Task: estimate the r²SCAN+rVV10 result for a vertical MoS2/GaSe heterostructure of monolayers.
Answer: binding energy 14.7 meV/Å², spacing 3.51 Å and interface dipole 0.0743 eV